Task: estimate the DFT (PBE) result for Fe3O5 [Amm2] (under +3% shear between [010] and [100]).
Answer: net magnetic moment 0.8 μB/atom

Q: What does DFT (PBE) give for Zr18Co5Sn4 [Pm]?
A: The net magnetic moment is 0.0 μB/atom.

Q: What does DFT (PBEsol) give for CsTiOSe [Pmm2] (lattice fixed to that of RbTiOSe)?
A: The net magnetic moment is 0.2 μB/atom.

Q: What does PBE+U give for Ca2LaFeO6 [R-3] (-3.6% biaxial strain in the (0001) plane, other dimensions held)?
A: The net magnetic moment is 0.3 μB/atom.

Task: estimate the DFT (PBE) result for IrCo2NiAl4 [Pmmm] (-0.75% biaxial strain in the (001) plane).
Answer: net magnetic moment 0.1 μB/atom

Q: What does rSCAN give for CaMnN2 [P63/mmc]?
A: The net magnetic moment is 0.8 μB/atom.

Task: estimate the DFT (PBE) result for Y2Fe5Ni5 [Amm2] (+3% (001) biaxial strain, out-of-plane dimension fixed).
Answer: net magnetic moment 1.2 μB/atom

Q: What does r2SCAN+rVV10 give for gaspéite (nickel carbonate) (ferromagnetically ordered)?
A: The net magnetic moment is 0.4 μB/atom.

Q: What does HSE06 hybrid DFT give for Nd2PdO4 [I4/mmm]?
A: The net magnetic moment is 0.9 μB/atom.

Task: estimate the DFT (PBE) result for RuCo [P-3m1].
Answer: net magnetic moment 0.7 μB/atom

Task: estimate the DFT (PBEsol) result for MnFe2Ni3 [Pmmm].
Answer: net magnetic moment 1.4 μB/atom

Task: estimate the DFT-LDA result for FeCo2Pd [P4mm] (+3.6% biaxial strain in the (110) plane).
Answer: net magnetic moment 1.6 μB/atom

Q: What does r2SCAN meta-GGA give for Ba2MnV2O9 [P21]?
A: The net magnetic moment is 0.2 μB/atom.

Q: What does r2SCAN meta-GGA give for BaMn2SbBi [P3m1] (lattice fixed to that of CaMn2SbBi)?
A: The net magnetic moment is 0.0 μB/atom.

Task: estimate the RPBE result for MnSnNP [P3m1].
Answer: net magnetic moment 0.5 μB/atom

Q: What does DFT-LDA give for TiFe3O6 [R3] (+1% equibiaxial strain in (0001))?
A: The net magnetic moment is 0.4 μB/atom.

Q: What does r2SCAN meta-GGA give for hexagonal iron germanide [P6/mmm] (under +3.6% shear between [0001] and [1-100])?
A: The net magnetic moment is 1.0 μB/atom.
When unstrained FeGe (B20, P213) is measured, the saturation moment per atom is 0.5 μB (bulk, field-saturated helimagnet).

Q: What does PBE+U give for K4CaNi3F12 [Cmmm]?
A: The net magnetic moment is 0.1 μB/atom.

Q: What does r2SCAN meta-GGA give for calcium manganite [Pnma] (remark: not the ground state)?
A: The net magnetic moment is 0.6 μB/atom.

Q: What does r2SCAN+rVV10 give for CoTiF6 [Fm-3m] (remark: not the ground state)?
A: The net magnetic moment is 0.4 μB/atom.

Q: What does optB88-vdW give for Pd3Co3Si2Ge [Pm]?
A: The net magnetic moment is 0.2 μB/atom.

Q: What does DFT (PBEsol) give for CoAuRuAl [Pmmm] (at 9 GPa)?
A: The net magnetic moment is 0.6 μB/atom.

Q: What does DFT (PBEsol) give for MnPt2Al [Fm-3m]?
A: The net magnetic moment is 1.0 μB/atom.

Q: What does DFT-LDA give for MnCoSn2 [P2/m]?
A: The net magnetic moment is 0.6 μB/atom.

Q: What does WC give for TeMoN2Br2 [P-6m2] (remark: doubtful)?
A: The net magnetic moment is 0.0 μB/atom.

Task: estimate the vdW-DF-C09 result for manganese bromide [P4_2/mnm] (remark: not the ground state).
Answer: net magnetic moment 1.7 μB/atom

Task: estimate the DFT (PBE) result for RbKRhF6 [F-43m] ([001] axis strained uniaxially by -1.5%).
Answer: net magnetic moment 0.1 μB/atom

Q: What does DFT (PBE) give for CoRuGeSi [Pmn21]?
A: The net magnetic moment is 0.2 μB/atom.

Q: What does DFT (PBEsol) give for HfV2GeO8 [P-4m2]?
A: The net magnetic moment is 0.2 μB/atom.

Task: estimate the optB86b-vdW result for VAlO3 [R-3].
Answer: net magnetic moment 0.4 μB/atom

Q: What does rev-vdW-DF2 give for CrNiAs2Se6 [C2] (at 8 GPa)?
A: The net magnetic moment is 0.2 μB/atom.

Task: estimate the DFT (PBE) result for NiMn2Te4 [Fd-3m] (remark: doubtful).
Answer: net magnetic moment 0.9 μB/atom